monoclinic HfO2, Al–F complex (Al(Hf)–F(i))
functional: PBE0
remark: Al_Hf–F_i can rearrange into a lower defect; F_i can rearrange into a lower defect
pairing energy (energy cost of separating the pair) for (Al(Hf)-F(i))^2- formed from Al(Hf)^- + F(i)^-: 0.08 eV